- the product complex of the gas-phase ligand exchange Co(Me-amd)2 + AlH3 → CoH(Me-amd) + AlH2(Me-amd), quartet; Me-amd: N,N'-dimethylacetamidinate: ωB97X-D3(BJ) scissile Co–N bond distance 2.02 angstrom, Mayer bond order (MBO) of the Co–N bond cleaved during the reaction 0.46, scissile Al–H bond distance 4.09 angstrom, Mayer bond order (MBO) of the Al–H bond cleaved during the reaction 0.00, Co–H distance (bond formed in the reaction) 1.60 angstrom, Mayer bond order of the new Co–H bond made by the reaction 1.01